DFT results

* Ga₃N₂P (Cmc2₁): SCAN+rVV10 m_e* 0.16 m0
* O₈Ti₂VW (P2/m): DFT (r2SCAN) magnetic moment per atom 0.17 μ_B/atom
* Ag₄C₄N₄STe₃ (Pm), +3% biaxial strain in the (001) plane: evGW0@r2SCAN computed E_g 3.06 eV
* Ge₂Sb₂Se₅ (Cm): SevenNet-l3i5 (machine-learned potential) V/N 27.3 Å³/atom
* Ru2RhNi2Ti5 (R-3m): SevenNet-l3i5 (machine-learned potential) bulk modulus B 188 GPa
* C14H12N2O4 (P-1): HSE06+D3(BJ) computed E_g 4.05 eV
* Al₄As₅BiIn₂ (P3m1), -2.25% biaxial strain in the (0001) plane, other dimensions held: hybrid DFT (HSE06) computed E_g 0.58 eV
* Al₃GaInSb₅ (R3m), +3% biaxial strain in the (0001) plane, other dimensions held: PET-OMat-S (machine-learned potential) energy relative to the unstrained structure 18.06 meV/atom, mean biaxial stress (tension positive) 2.862 GPa